Within BEEF-vdW, VSnS4 in Pmn21 (remark: doubtful: it includes the strain energy of another functional's geometry) is found to have a formation energy from the elements of -0.6 eV per atom.
AlGa<sub>2</sub>N<sub>3</sub> in Cmc2<sub>1</sub> was studied in DFT (PBEsol), where its formation energy from the elements equals -0.9 eV per atom.